DFT results

Task: estimate the HSE result for Ge2Bi2Te5 (P1) (ordered, space group P1, 61% unlike pairs).
Answer: energy relative to the Cm ordering 1.159 meV atom⁻¹